{"compound": "mercury titanate (HgTiO3)", "space_group": "C2/m", "method": "DFT-r2SCAN", "mass density [g/cm³]": 7.44, "E_coh [eV atom⁻¹]": 4.88}